Computed values

Formula & Symmetry & Case & Theory & Remark & Result \\
\hline
4H-SiC & P63mc & B on Si's site next to B on Si's site, 4H polytype, charge -1, C1 symmetry, local vibrational mode: the 2nd highest of 5, mostly of atoms other than the defect's B and B, in a phonon gap & r²SCAN & its lab check passed, but had no case like this & vibrational isotope shift Δν in the harmonic approximation with both B atoms of the complex changed from ¹¹B to ¹⁰B 1.9 1/cm; change in harmonic vibrational frequency when carbon-13 replaces one carbon-12 atom 1.66 Å from the defect's boron -4.7 1/cm \\
Ni(dmap) adsorbed on Ni/Si-terminated NiSi(111) precovered with 10.4 O per nm² & - & 1.54 nm² cell, dmap: 1-dimethylamino-2-propoxide & RPBE//rev-vdW-DF2 & the same calculation in rev-vdW-DF2 missed its lab check on clean surfaces; the surface itself rearranges; the layer rearranges into a lower form than its reference; the layer has a lower arrangement that the search missed; may include a further rebuilding of the surface & ΔE$_f$ (vs. Ni(s), CH$_4$(g), H$_2$O(g), NH$_3$(g), H$_2$(g)) 4.29 eV \\
non-crystalline In-Ga oxide of metal composition In:Ga = 2:1 & - & O atom (bonded to 4 In; 3.34 Å from the defect) at interstitial H (charge +1; as a hydroxyl; nearest metals In at 2.5 Å, Ga at 2.6 Å, In at 2.6 Å, Ga at 2.8 Å and In at 2.8 Å) & HSE06 on r2SCAN geometries & such values missed their lab check; a learned potential made the glass & oxygen-17 quadrupolar coupling C_Q 2.88 MHz \\
perovskite SrHfO3 with 1 In for Hf and 1 interstitial H in 8 formula units & - & lowest arrangement found, stress-free, space group P1, pseudocubic axes a ≤ b ≤ c, single domain at 0 K and fixed strain & r2SCAN+rVV10 with PBEsol's Born charges and ε∞ & this method missed its lab check & mean static dielectric constant ε$_0$ 25.3; total (electronic + ionic) dielectric constant along a 23.1; zero-frequency dielectric constant for E ∥ b 24.2; c-axis static κ 28.5 \\
α-aluminium oxide & - & defect pair of Al-site Zn and O-site Cl, charge +1, spin 1/2, about C1 symmetry, nucleus: Zn with 3 O at 1.84 to 1.90 Å and 1 Cl at 2.41 Å, part of the defect, 2.77 Å from the atom with the most spin & HSE & the isotropic part lacks core polarization & ⁶⁷Zn principal hyperfine coupling constant (smallest in magnitude) -1.77 MHz; zinc-67 hyperfine interaction along the principal axis of intermediate coupling strength -3.06 MHz; principal component of A(⁶⁷Zn) with the largest absolute value -3.99 MHz \\
Si monovacancy in the vicinity of the Si$_{0.5}$Ge$_{0.5}$(001)/SiO$_2$ interface with Si$_{0.5}$Ge$_{0.5}$ biaxially strained to the Si lattice parameter & - & 2.2 Å from interface 1 toward the Si$_{0.5}$Ge$_{0.5}$ interior, site neighbours 2 Ge + 2 Si, Fermi level at the valence-band edge of Si$_{0.5}$Ge$_{0.5}$, relative to elemental Si & HSE & one site in one model; not checked against measurements & E$_{form}$(q = -1) 2.20 eV; E$_{form}$(q = -2) 2.88 eV \\
alpha-cristobalite SiO$_2$ (101) surface, single silanol coverage 4.9 /nm² & - & reaction O-SiH2I* + H2O → O-SiH2(OH)* + HI (co-reactant's ligand exchange; following O-H* + SiH2I2 → O-SiH2I* + HI; the grafted Si is bonded to one O of the surface), surface supercell of 1.63 nm² & transition-state theory on RPBE//r2SCAN+rVV10 & r2SCAN+rVV10 missed its lab check on barriers & log10(rate/s⁻¹) per free site from the gas at 1 Torr, 100 °C -5.5; log10(rate/s⁻¹) per free site from the gas at 1 Torr, 200 °C -4.2; log10(rate/s⁻¹) per free site from the gas at 1 Torr, 300 °C -3.3; log10(rate/s⁻¹) per free site from the gas at 1 Torr, 400 °C -2.7; log10 k$_{ads}$→TS (k in s⁻¹) at 100 °C 1.6; log10 k$_{ads}$→TS (k in s⁻¹) at 200 °C 3.8 \\
β-ZrF$_4$(100) with one extra ZrF$_4$ unit & - & ligand transfer F* + BCl3 → Cl* + BFCl2, which hands Cl to the added Zr atom (originally bonded to 6 F), cell area 1.54 nm² & transition-state theory on ωB97M-V//r2SCAN+rVV10 & r2SCAN+rVV10 missed its lab check on barriers & log10(rate/s⁻¹) per free site, from the gas at 1 Torr and 150 °C 3.8; log10(rate/s⁻¹) per free site, from the gas at 1 Torr and 250 °C 3.3; log10(rate/s⁻¹) per free site, from the gas at 1 Torr and 350 °C 2.9; log10 k$_{ads}$→TS (s⁻¹) at 150 °C, adsorbed state as reactant 12.0 \\
tetragonal perovskite lead titanium oxide & - & Ti-site Ir & r²SCAN & the spin is unsure & Ir local moment for q = 0 (PAW sphere) 0.58 μB \\
adsorbed Hf monomer at a type-B step (triangular microfacet) on Rh(111) & - & - & r2SCAN+rVV10 & this method missed its lab check on barriers; the slab's magnetism may be an artefact & hopping activation energy on the upper side of the step, on the terrace 0.331 eV; ledge diffusion barrier, hopping at the foot of the step 0.406 eV; E$_a$ for step descent by hopping (initial state at the upper step edge) 1.124 eV; Ehrlich–Schwoebel barrier for hopping (step-descent saddle energy minus terrace saddle energy) 0.963 eV; step-down diffusion barrier via atomic exchange, relative to the upper-edge site 0.244 eV; ΔE$_{ES}$ for the exchange mechanism, E$_{TS}$(descent) − E$_{TS}$(terrace) 0.084 eV \\
SiH$_2$Cl$_2$* → SiHCl$_2$* + H* on TaSi$_2$(10$\bar{1}$2), Si-terminated, 3.9 N(CH$_3$)$_2$ nm⁻² precoverage & - & A = 1.53 nm² & RPBE//rev-vdW-DF2 & not checked against measurements; an adsorbed state may be short-lived; it may split as it lands; the layer rearranges into a higher form than its reference, and a lower one may exist; the surface itself rearranges & ΔE of reaction with adsorbates at infinite separation 0.98 eV \\
the gas-phase dissociative ionization e⁻ + AsH2(NMe2) → AsH2 + NMe2⁺ (rearranged) + 2 e⁻ & - & - & r2SCAN-D4//ωB97X-D3(BJ) & not checked against measurements & 0 K thermochemical limit for the reaction 8.01 eV \\